Calculated properties

* an O vacancy near the interface of orthorhombic Hf0.5Zr0.5O2(100) on amorphous Al2O3, 4.6 Å into the orthorhombic Hf0.5Zr0.5O2 from interface 2, at a site bonded to 1 Hf + 2 Zr: HSE06 hybrid DFT (remark: one site in one model; this method missed its lab check) isotropic 91Zr hyperfine splitting constant of the atom bearing the most spin density, in the +1 charge state -137.8 MHz
* O-vacancy–2H complex near the interface of an orthorhombic Hf₀.₅Zr₀.₅O₂(100) layer on amorphous SiO₂, d_int = 1.9 Å (in a-SiO₂, from interface #1): HSE06 hybrid DFT (remark: one site in one model; the passivant doesn't stay bonded at the defect; this method missed its lab check) isotropic 91Zr hyperfine splitting constant of the atom bearing the most spin density, in the -1 charge state 83.0 MHz